Simulation summary

| compound | system | method | remark | CBM weight on Ge [%] | exchange splitting of the conduction band minimum (minority minus majority spin) [eV] |
|---|---|---|---|---|---|
| crystalline AlAs (F-43m) containing 6.25 Ge_Al impurities per hundred Al sites (1.4×10²¹ cm⁻³) | periodic array of neutral dopants, at the undoped r2SCAN lattice, no spin-orbit coupling | TASK on r2SCAN geometries | not checked against measurements | 8.2 | 0.067 |